DFT results

tetragonal Ba₂ZnN₂ (space group I4/mmm, #139), Zn_Ba by r2SCAN with HSE06 band edges -> transition level above valence band (+2/0) 0.15 eV, transition level below conduction band (+2/0) 1.13 eV
zinc blende gallium antimonide (space group F4̄3m, #216), (v_Sb–Ga_Sb) defect complex by DFT-HSE06 (remark: Ga_Sb–v_Sb(0) may not be converged; Ga_Sb–v_Sb can rearrange into a lower defect) -> transition level above valence band (0/-1) 0.07 eV, transition level below conduction band (0/-1) 0.68 eV
orthorhombic lanthanum yttrium oxide, Hᵢ by r2SCAN with HSE06 band edges (remark: further charges may be stable) -> transition level above valence band (+1/-1) 3.68 eV, transition level below conduction band (+1/-1) 2.63 eV
monoclinic K₂Ag₄S₃ (space group C2/m, #12), v_S, 4i site at (0.03, 0, 0.78) by DFT-HSE06 (remark: further charges may be stable) -> transition level above valence band (+2/0) 0.43 eV, transition level below conduction band (+2/0) 0.45 eV
tetragonal AgCu₂SbS₄ (space group I4̄2m, #121), Hᵢ by r2SCAN with HSE06 band edges (remark: further charges may be stable) -> transition level above valence band (+1/-1) 0.53 eV, transition level below conduction band (+1/-1) 0.18 eV
β-tellurium trioxide, Ni_Te by DD-RSH-CAM -> transition level above valence band (+3/+2) 1.11 eV, transition level below conduction band (+3/+2) 2.96 eV, transition level above valence band (+2/-1) 2.50 eV, transition level below conduction band (+2/-1) 1.57 eV, transition level above valence band (-3/-4) 3.71 eV, transition level below conduction band (-3/-4) 0.35 eV
monoclinic SrLaMgTaO₆ (space group Pc, #7), Co_Mg by r2SCAN with HSE06 band edges (remark: further charges may be stable) -> transition level above valence band (+3/+2) 0.87 eV, transition level below conduction band (+3/+2) 4.93 eV, transition level above valence band (+2/+1) 1.44 eV, transition level below conduction band (+2/+1) 4.36 eV, transition level above valence band (+1/0) 2.41 eV, transition level below conduction band (+1/0) 3.39 eV
RbNdMo2O8 (space group Pbcn), F on O's site, site 8d at 0.23 0.41 0.68 by r2SCAN with HSE06 band edges (remark: 4f levels left out) -> transition level above valence band (+1/0) 3.89 eV, transition level below conduction band (+1/0) 1.25 eV, transition level above valence band (0/-1) 5.03 eV, transition level below conduction band (0/-1) 0.10 eV
BaInGaF6 (space group P3m1), interstitial F by r2SCAN with HSE06 band edges -> transition level above valence band (+1/-1) 2.03 eV, transition level below conduction band (+1/-1) 2.79 eV
orthorhombic Na₂Mg₂NiH₆ (space group Pnma, #62), v_Ni by r2SCAN with HSE06 band edges -> transition level above valence band (+2/0) 0.05 eV, transition level below conduction band (+2/0) 2.55 eV
monoclinic ScInF₄ (space group C2/c, #15), Hᵢ by DD-RSH-CAM -> transition level above valence band (+1/-1) 2.44 eV, transition level below conduction band (+1/-1) 2.33 eV
Sr4BiI5 (space group C2/m), Fe on Sr's site, site 4i at 0.5 0 0.76 by DFT-HSE06 -> transition level above valence band (0/-1) 1.40 eV, transition level below conduction band (0/-1) 0.59 eV